DFT results

LaInO [P4/nmm] by GAM (remark: doubtful) → density of states within about 0.2 eV of the Fermi level 0.515 states/eV per atom
Al8FeRh2 [Immm], (001) surface, t_film = 5.3 Å by r²SCAN (remark: not the ground state) → density of states within about 0.2 eV of the Fermi level 0.417 states/eV per atom, largest spin moment on one atom 1.719 μB
Pt3Rh2 [I4/mmm] by LDA → density of states within about 0.2 eV of the Fermi level 1.797 states/eV per atom
AlCr [P4/nmm], (100) surface, t_film = 11.9 Å by HSE → density of states within about 0.2 eV of the Fermi level 0.411 states/eV per atom